orthorhombic CaAgGa3 in Cmcm by r2SCAN → reflectivity (450 nm) 54 %, reflectivity (550 nm) 59 %, reflectivity (633 nm) 57 %, reflectivity (650 nm) 57 %
CaEuTe2 in R-3m by r2SCAN+rVV10 → reflectivity (450 nm) 27 %, reflectivity (550 nm) 22 %, reflectivity (633 nm) 20 %, reflectivity (650 nm) 20 %
tetragonal LaAg2GaSn in P4/nmm by r2SCAN → reflectivity (450 nm) 46 %, reflectivity (550 nm) 51 %, reflectivity (633 nm) 52 %, reflectivity (650 nm) 52 %
tetragonal CaPd2PtB in P4/mmm by r2SCAN → reflectivity (450 nm) 51 %, reflectivity (550 nm) 57 %, reflectivity (633 nm) 59 %, reflectivity (650 nm) 58 %
LaSc5In6 in Immm by r2SCAN → reflectivity (450 nm) 57 %, reflectivity (550 nm) 56 %, reflectivity (633 nm) 57 %, reflectivity (650 nm) 58 %
orthorhombic Y3AgN in Imma by r2SCAN → reflectivity (450 nm) 39 %, reflectivity (550 nm) 38 %, reflectivity (633 nm) 39 %, reflectivity (650 nm) 40 %
tetragonal ZrMnGa2 in P4/mmm by r2SCAN → reflectivity (450 nm) 48 %, reflectivity (550 nm) 52 %, reflectivity (633 nm) 51 %, reflectivity (650 nm) 51 %
BaCaRu2Ge2 in P4mm by r2SCAN → reflectivity (450 nm) 37 %, reflectivity (550 nm) 41 %, reflectivity (633 nm) 42 %, reflectivity (650 nm) 40 %